Relaxed structures from a DFT study of P on As's site at the As core of the Lomer edge dislocation in GaAs (F-43m)

They can include metastable forms and reference structures, such as a clean host or a free molecule. Learned potentials proposed many of the starting structures, and made any amorphous part.

The defect in the dipole's cell (As279Ga280P), relaxed in r2SCAN:
560
Lattice="19.9079 -20.1493 -2.0116 19.9108 20.1493 1.9971 0 0 16.0337" pbc="T T T"
Ga 19.949 -18.004 -0.007
As 22.043 -16.565 -0.008
As 18.071 -16.514 -0.008
Ga 20.439 -12.25 -0.008
Ga 24.432 -12.283 -0.009
Ga 16.544 -12.143 -0.006
Ga 12.631 -11.978 -0.005
As 26.512 -10.882 -0.01
As 18.531 -10.755 -0.007
As 22.453 -10.812 -0.009
As 10.615 -10.674 -0.004
As 14.638 -10.678 -0.006
Ga 8.633 -6.675 -0.003
Ga 12.598 -6.674 -0.005
Ga 16.498 -6.564 -0.006
Ga 20.368 -6.475 -0.008
Ga 24.38 -6.467 -0.009
Ga 28.475 -6.368 -0.004
Ga 32.584 -6.375 -0.013
As 10.615 -5.361 -0.004
As 6.728 -5.224 -0.003
As 14.504 -5.224 -0.005
As 18.355 -5.037 -0.007
As 22.319 -5.027 -0.008
As 26.36 -4.972 -0.01
As 34.686 -4.961 -0.004
As 30.539 -4.841 -0.005
Ga 9.398 -1.238 -0.004
Ga 11.833 -1.238 -0.004
Ga 5.552 -0.822 -0.001
Ga 15.678 -0.821 -0.007
Ga 1.538 -0.743 0
Ga 19.692 -0.743 -0.007
Ga 23.728 -0.699 -0.008
Ga 33.216 -0.657 0.038
Ga 37.32 -0.697 -0.011
Ga 27.821 -0.622 -0.006
As 19.552 -19.405 1.997
Ga 18.29 -15.098 1.997
Ga 22.257 -15.142 1.996
As 20.327 -13.674 1.996
As 24.346 -13.737 1.995
As 16.475 -13.52 1.998
Ga 18.53 -9.361 1.998
Ga 22.455 -9.366 1.995
Ga 26.501 -9.391 1.994
Ga 10.616 -9.332 2
Ga 14.627 -9.333 1.998
As 8.607 -8.017 2.001
As 12.624 -8.016 1.999
As 16.578 -7.933 1.998
As 20.471 -7.9 1.996
As 24.465 -7.928 1.995
As 28.515 -7.872 1.994
Ga 10.615 -4.029 2
Ga 6.844 -3.863 2.001
Ga 14.387 -3.863 1.999
Ga 18.162 -3.625 1.997
Ga 22.135 -3.595 1.996
Ga 26.237 -3.515 1.994
Ga 34.786 -3.482 1.991
Ga 30.603 -3.331 1.993
As 8.791 -2.511 2
As 12.44 -2.513 2
As 5.119 -2.215 2.003
As 16.111 -2.213 1.998
As 20.051 -2.148 1.997
As 24.066 -2.118 1.995
As 36.98 -2.116 1.99
As 28.248 -2.022 1.994
P 32.85 -2.016 1.992
Ga 8.182 1.91 2.002
Ga 13.049 1.911 1.998
Ga 4.053 2.098 2.004
Ga 17.179 2.099 1.997
Ga 21.191 2.146 1.996
Ga 25.128 2.205 1.996
Ga 35.922 2.201 1.991
Ga 28.791 2.681 1.994
Ga 32.259 2.678 1.993
As 10.616 3.107 2
As 6.239 3.468 2.002
As 14.992 3.468 1.998
As 19.097 3.584 1.997
As 23.067 3.637 1.996
As 26.769 3.932 1.994
As 34.282 3.929 1.992
As 30.526 4.275 1.993
Ga 8.601 7.72 2.001
Ga 12.634 7.719 2
Ga 16.71 7.866 1.998
Ga 20.702 7.901 1.997
Ga 24.597 8.008 1.995
Ga 28.512 8.17 1.994
As 10.617 9.245 2
As 14.63 9.267 1.999
As 18.688 9.338 1.998
As 22.61 9.396 1.995
As 26.504 9.47 1.995
Ga 24.645 13.585 1.995
Ga 16.761 13.691 2.006
Ga 20.774 13.674 1.998
As 18.823 15.124 1.998
As 22.786 15.112 1.996
Ga 33.216 -0.657 3.945
Ga 19.948 -18.004 4.001
As 22.043 -16.566 4
As 18.068 -16.517 3.998
Ga 20.439 -12.25 4
Ga 24.432 -12.283 3.999
Ga 16.544 -12.143 4.002
Ga 12.631 -11.979 4.003
As 26.512 -10.882 3.998
As 18.531 -10.755 4.002
As 22.453 -10.812 3.999
As 10.616 -10.674 4.004
As 14.638 -10.679 4.003
Ga 8.633 -6.675 4.005
Ga 12.598 -6.674 4.003
Ga 16.498 -6.564 4.003
Ga 20.368 -6.475 4
Ga 24.38 -6.467 3.998
Ga 28.475 -6.368 3.991
Ga 32.585 -6.374 3.998
As 10.615 -5.362 4.004
As 6.728 -5.224 4.005
As 14.504 -5.224 4.003
As 18.355 -5.037 4.001
As 22.319 -5.027 4
As 26.36 -4.972 3.998
As 34.686 -4.961 3.987
As 30.539 -4.841 3.991
Ga 9.398 -1.237 4.004
Ga 11.833 -1.238 4.004
Ga 5.552 -0.822 4.007
Ga 15.678 -0.821 4.002
Ga 1.538 -0.743 4.007
Ga 19.692 -0.743 4.001
Ga 23.728 -0.698 3.999
Ga 37.319 -0.697 3.993
Ga 27.82 -0.621 3.994
As 7.749 0.529 4.006
As 13.481 0.53 4.003
As 3.676 0.694 4.008
As 17.554 0.695 4.001
As 21.586 0.745 4
As 25.623 0.816 3.999
As 35.416 0.807 3.986
As 29.282 1.342 3.996
As 31.77 1.327 3.988
Ga 10.616 4.633 4.004
Ga 6.402 4.911 4.006
Ga 14.831 4.91 4.003
Ga 18.884 5.008 4.001
Ga 22.85 5.053 4
Ga 26.679 5.305 3.998
Ga 34.372 5.304 3.995
Ga 30.527 5.576 3.997
As 8.582 6.215 4.005
As 12.651 6.214 4.004
As 16.794 6.413 4.002
As 20.813 6.477 4.001
As 24.665 6.63 3.999
As 28.517 6.835 3.998
As 32.536 6.836 3.996
Ga 10.62 10.749 4.005
Ga 14.641 10.758 4.003
Ga 18.687 10.784 4.002
Ga 22.612 10.79 4
Ga 26.516 10.815 3.999
As 16.677 12.223 4.003
As 24.565 12.216 3.999
As 12.631 12.278 4.004
As 20.671 12.25 4.001
Ga 22.979 16.524 4.001
Ga 19.003 16.554 4.002
As 21.088 18.001 4.001
As 19.554 -19.405 6.005
Ga 18.289 -15.099 6.003
Ga 22.257 -15.142 6.004
As 20.326 -13.675 6.004
As 24.346 -13.737 6.003
As 16.475 -13.521 6.006
Ga 18.53 -9.361 6.006
Ga 22.454 -9.366 6.003
Ga 26.503 -9.389 6.001
Ga 30.526 -9.4 6.001
Ga 10.616 -9.332 6.009
Ga 14.626 -9.333 6.007
As 8.607 -8.017 6.01
As 12.624 -8.016 6.008
As 16.578 -7.933 6.007
As 20.47 -7.9 6.005
As 24.465 -7.928 6.002
As 28.516 -7.868 5.998
Ga 10.616 -4.029 6.008
Ga 6.846 -3.863 6.009
Ga 14.387 -3.863 6.008
Ga 18.16 -3.625 6.005
Ga 22.13 -3.596 6.004
Ga 26.222 -3.518 6.003
Ga 34.829 -3.52 5.999
Ga 30.53 -3.359 6.001
As 8.792 -2.511 6.008
As 12.44 -2.512 6.009
As 5.121 -2.214 6.011
As 16.11 -2.213 6.006
As 20.048 -2.148 6.005
As 24.059 -2.117 6.004
As 36.991 -2.117 5.998
As 28.224 -2.022 6.001
As 32.826 -2.024 5.985
Ga 8.182 1.91 6.01
Ga 13.05 1.911 6.007
Ga 4.053 2.098 6.012
Ga 17.179 2.099 6.005
Ga 21.191 2.146 6.004
Ga 25.129 2.205 6.004
Ga 35.916 2.198 5.993
Ga 28.793 2.679 6
Ga 32.262 2.668 5.995
As 10.616 3.107 6.008
As 6.239 3.468 6.01
As 14.992 3.468 6.007
As 19.097 3.584 6.006
As 23.068 3.637 6.005
As 26.77 3.931 6.002
As 34.279 3.928 5.998
As 30.531 4.27 5.997
Ga 8.601 7.72 6.009
Ga 12.634 7.719 6.008
Ga 16.71 7.867 6.006
Ga 20.702 7.901 6.005
Ga 24.597 8.007 6.003
Ga 28.512 8.169 6.002
As 10.617 9.245 6.008
As 14.63 9.267 6.007
As 18.688 9.338 6.006
As 22.61 9.396 6.004
As 26.504 9.469 6.003
Ga 24.645 13.585 6.003
Ga 16.76 13.691 6.001
Ga 20.774 13.675 6.005
As 18.823 15.124 6.006
As 22.787 15.111 6.005
Ga 19.95 -18.004 8.01
As 22.043 -16.565 8.009
As 18.072 -16.514 8.009
Ga 20.438 -12.251 8.009
Ga 24.432 -12.282 8.007
Ga 16.544 -12.144 8.011
Ga 12.631 -11.981 8.012
As 26.512 -10.881 8.005
As 18.53 -10.756 8.01
As 22.452 -10.813 8.007
As 10.616 -10.675 8.013
As 14.637 -10.68 8.011
Ga 8.634 -6.675 8.014
Ga 12.598 -6.674 8.012
Ga 16.497 -6.564 8.011
Ga 20.367 -6.476 8.009
Ga 24.378 -6.468 8.007
Ga 28.469 -6.376 8.006
Ga 32.582 -6.377 8.005
As 10.615 -5.362 8.013
As 6.728 -5.224 8.014
As 14.503 -5.224 8.012
As 18.354 -5.037 8.009
As 22.318 -5.027 8.008
As 26.356 -4.974 8.006
As 34.693 -4.974 8.004
As 30.526 -4.853 8.005
Ga 9.399 -1.237 8.013
Ga 11.833 -1.238 8.013
Ga 5.553 -0.822 8.015
Ga 15.678 -0.821 8.01
Ga 1.541 -0.743 8.016
Ga 19.691 -0.742 8.009
Ga 23.727 -0.699 8.008
Ga 37.324 -0.699 8.003
Ga 27.818 -0.621 8.006
Ga 33.232 -0.621 7.997
As 7.75 0.53 8.014
As 13.481 0.53 8.011
As 3.677 0.695 8.016
As 17.554 0.695 8.009
As 21.585 0.745 8.009
As 25.622 0.817 8.008
As 35.428 0.815 8.002
As 29.281 1.342 8.006
As 31.768 1.341 8.005
Ga 10.616 4.634 8.013
Ga 6.402 4.911 8.014
Ga 14.831 4.91 8.011
Ga 18.884 5.008 8.01
Ga 22.85 5.053 8.009
Ga 26.68 5.304 8.006
Ga 34.372 5.302 8.003
Ga 30.529 5.571 8.002
As 8.582 6.215 8.013
As 12.651 6.214 8.012
As 16.795 6.413 8.011
As 20.813 6.477 8.009
As 24.665 6.63 8.007
As 28.519 6.832 8.005
As 32.536 6.835 8.004
Ga 14.643 10.758 8.011
Ga 18.686 10.787 8.009
Ga 22.612 10.79 8.008
Ga 26.516 10.815 8.008
As 16.675 12.227 8.007
As 24.565 12.216 8.008
As 12.632 12.276 8.012
As 20.671 12.251 8.009
Ga 22.982 16.524 8.009
Ga 19.012 16.555 8.01
As 21.094 18.001 8.009
As 19.554 -19.405 10.014
Ga 18.289 -15.099 10.015
Ga 22.257 -15.141 10.013
As 20.327 -13.675 10.014
As 24.347 -13.736 10.012
As 16.475 -13.521 10.016
Ga 18.529 -9.361 10.014
Ga 22.454 -9.367 10.012
Ga 26.501 -9.392 10.011
Ga 30.525 -9.401 10.01
Ga 10.616 -9.332 10.017
Ga 14.626 -9.333 10.015
As 8.607 -8.017 10.018
As 12.624 -8.017 10.016
As 16.577 -7.933 10.015
As 20.47 -7.9 10.013
As 24.463 -7.929 10.011
As 28.512 -7.874 10.01
Ga 10.616 -4.029 10.017
Ga 6.846 -3.863 10.018
Ga 14.387 -3.863 10.016
Ga 18.16 -3.625 10.014
Ga 22.129 -3.596 10.012
Ga 26.22 -3.519 10.011
Ga 34.831 -3.519 10.009
Ga 30.526 -3.36 10.01
As 8.792 -2.511 10.017
As 12.44 -2.512 10.017
As 5.121 -2.214 10.019
As 16.11 -2.213 10.014
As 20.048 -2.148 10.014
As 24.058 -2.117 10.012
As 36.993 -2.117 10.007
As 28.222 -2.023 10.011
As 32.829 -2.022 10.009
Ga 8.183 1.911 10.019
Ga 13.05 1.911 10.015
Ga 4.053 2.098 10.02
Ga 17.179 2.099 10.014
Ga 21.191 2.146 10.013
Ga 25.128 2.205 10.013
Ga 35.922 2.204 10.007
Ga 28.792 2.68 10.01
Ga 32.26 2.679 10.009
As 10.616 3.108 10.017
As 6.24 3.468 10.019
As 14.992 3.468 10.015
As 19.097 3.585 10.014
As 23.067 3.637 10.013
As 26.77 3.931 10.011
As 34.281 3.931 10.009
As 30.526 4.276 10.01
Ga 8.6 7.72 10.017
Ga 12.634 7.72 10.016
Ga 16.71 7.867 10.015
Ga 20.702 7.901 10.013
Ga 24.597 8.007 10.012
Ga 28.514 8.166 10.011
As 10.617 9.245 10.017
As 14.631 9.267 10.016
As 18.687 9.34 10.014
As 22.611 9.396 10.012
As 26.506 9.467 10.011
Ga 24.646 13.585 10.012
Ga 16.765 13.682 10.015
Ga 20.775 13.674 10.014
As 18.824 15.123 10.014
As 22.788 15.111 10.013
Ga 19.949 -18.004 12.018
As 22.043 -16.565 12.017
As 18.069 -16.517 12.02
Ga 20.439 -12.25 12.018
Ga 24.432 -12.282 12.016
Ga 16.544 -12.143 12.019
Ga 12.631 -11.979 12.02
As 26.512 -10.881 12.016
As 18.531 -10.755 12.019
As 22.453 -10.812 12.016
As 10.616 -10.674 12.021
As 14.638 -10.679 12.019
Ga 8.634 -6.675 12.022
Ga 12.598 -6.674 12.02
Ga 16.497 -6.564 12.019
Ga 20.367 -6.476 12.017
Ga 24.377 -6.468 12.015
Ga 28.469 -6.376 12.015
Ga 32.582 -6.377 12.013
As 10.615 -5.362 12.021
As 6.728 -5.224 12.022
As 14.503 -5.224 12.02
As 18.354 -5.037 12.018
As 22.318 -5.027 12.017
As 26.356 -4.974 12.015
As 34.693 -4.974 12.013
As 30.526 -4.853 12.014
Ga 9.399 -1.237 12.021
Ga 11.833 -1.238 12.021
Ga 5.553 -0.822 12.024
Ga 15.678 -0.821 12.019
Ga 1.541 -0.743 12.025
Ga 19.691 -0.742 12.018
Ga 23.727 -0.699 12.017
Ga 37.324 -0.699 12.012
Ga 27.818 -0.622 12.016
Ga 33.232 -0.621 12.021
As 7.75 0.53 12.023
As 13.481 0.53 12.02
As 3.677 0.695 12.025
As 17.554 0.695 12.018
As 21.585 0.745 12.017
As 25.622 0.817 12.017
As 35.428 0.815 12.013
As 29.281 1.342 12.015
As 31.768 1.341 12.014
Ga 10.616 4.634 12.021
Ga 6.402 4.911 12.023
Ga 14.831 4.911 12.02
Ga 18.884 5.009 12.018
Ga 22.85 5.054 12.018
Ga 26.68 5.304 12.016
Ga 34.372 5.302 12.015
Ga 30.529 5.572 12.018
As 8.581 6.215 12.022
As 12.651 6.215 12.021
As 16.795 6.413 12.019
As 20.812 6.478 12.018
As 24.665 6.63 12.016
As 28.519 6.832 12.016
As 32.536 6.835 12.014
Ga 14.642 10.757 12.02
Ga 18.688 10.784 12.019
Ga 22.612 10.79 12.016
Ga 26.517 10.814 12.015
As 16.678 12.222 12.02
As 24.565 12.216 12.015
As 12.631 12.275 12.021
As 20.671 12.25 12.018
Ga 22.983 16.524 12.017
Ga 19.013 16.554 12.019
As 21.094 18.001 12.018
As 19.552 -19.405 14.022
Ga 18.29 -15.098 14.022
Ga 22.257 -15.141 14.021
As 20.327 -13.674 14.021
As 24.346 -13.736 14.02
As 16.475 -13.52 14.023
Ga 18.53 -9.361 14.023
Ga 22.455 -9.366 14.021
Ga 26.503 -9.389 14.021
Ga 30.526 -9.4 14.019
Ga 10.616 -9.331 14.025
Ga 14.626 -9.333 14.024
As 8.607 -8.017 14.026
As 12.624 -8.016 14.024
As 16.578 -7.933 14.023
As 20.471 -7.899 14.022
As 24.465 -7.927 14.02
As 28.516 -7.868 14.023
Ga 10.616 -4.029 14.025
Ga 6.846 -3.863 14.026
Ga 14.387 -3.863 14.024
Ga 18.16 -3.625 14.022
Ga 22.13 -3.596 14.021
Ga 26.222 -3.518 14.019
Ga 34.829 -3.52 14.018
Ga 30.53 -3.36 14.018
As 8.791 -2.511 14.025
As 12.44 -2.513 14.026
As 5.121 -2.214 14.028
As 16.11 -2.213 14.023
As 20.048 -2.148 14.022
As 24.059 -2.117 14.021
As 36.991 -2.117 14.017
As 28.224 -2.022 14.02
As 32.826 -2.025 14.033
Ga 8.182 1.91 14.027
Ga 13.049 1.911 14.024
Ga 4.053 2.098 14.029
Ga 17.179 2.099 14.022
Ga 21.191 2.146 14.021
Ga 25.129 2.205 14.022
Ga 35.917 2.198 14.021
Ga 28.793 2.679 14.021
Ga 32.262 2.668 14.024
As 10.616 3.108 14.025
As 6.239 3.468 14.027
As 14.992 3.468 14.024
As 19.097 3.585 14.022
As 23.068 3.637 14.022
As 26.771 3.931 14.02
As 34.28 3.928 14.02
As 30.531 4.27 14.023
Ga 8.601 7.72 14.026
Ga 12.634 7.72 14.025
Ga 16.71 7.867 14.024
Ga 20.701 7.902 14.023
Ga 24.596 8.008 14.02
Ga 28.512 8.169 14.019
As 10.617 9.245 14.026
As 14.631 9.267 14.025
As 18.687 9.34 14.025
As 22.61 9.396 14.021
As 26.504 9.469 14.02
Ga 24.646 13.585 14.02
Ga 16.765 13.682 14.025
Ga 20.775 13.674 14.022
As 18.824 15.123 14.023
As 22.788 15.111 14.021
As 7.749 0.529 16.031
As 13.481 0.53 16.028
As 3.676 0.694 16.033
As 17.554 0.695 16.026
As 21.586 0.745 16.026
As 25.623 0.816 16.026
As 35.416 0.807 16.028
As 29.282 1.342 16.025
As 31.77 1.327 16.031
Ga 10.616 4.634 16.03
Ga 6.402 4.911 16.031
Ga 14.831 4.91 16.028
Ga 18.884 5.008 16.027
Ga 22.85 5.054 16.026
Ga 26.679 5.305 16.024
Ga 34.372 5.304 16.023
Ga 30.527 5.576 16.023
As 8.582 6.215 16.03
As 12.651 6.214 16.029
As 16.794 6.413 16.028
As 20.813 6.477 16.026
As 24.665 6.63 16.024
As 28.517 6.835 16.023
As 32.536 6.836 16.022
Ga 14.643 10.758 16.029
Ga 18.685 10.787 16.03
Ga 22.612 10.79 16.025
Ga 26.516 10.815 16.024
As 16.675 12.228 16.033
As 24.564 12.216 16.024
As 12.632 12.276 16.029
As 20.671 12.251 16.027
Ga 22.983 16.524 16.026
Ga 19.012 16.555 16.027
As 21.094 18.001 16.026
